{"formula": "Cu (copper)", "sg": "#225", "case": "large monolayer-high island on the (110) surface, 0 K equilibrium island shape based on [1-10]-, [1-12]- and [001]-oriented steps, unreconstructed", "xc": "r2SCAN+rVV10 on rescaled PBEsol geometries", "remark": "this method missed its lab check; not converged with the slab's thickness or the k-mesh; sensitive to numerical error, as the lowest step costs so little", "island width ratio w_max/w_min": 6.52, "fraction of the island perimeter made up of steps along [1-12] [%]": 4}